Computed values

- Au2(SeO3)2(SeO4) (Cmc21), N_{O}: the study of a defect (r2SCAN+rVV10, against HSE06's band edges) E_f(defect) at EF = (EV + EC)/2 for the most favorable chemical potentials 2.67 eV
- Ga3SiCN3 (Pm), Cr on Ga's site: the study of a defect (r2SCAN, against HSE06's band edges) E_f(defect) at EF = (EV + EC)/2 for the most favorable chemical potentials 1.64 eV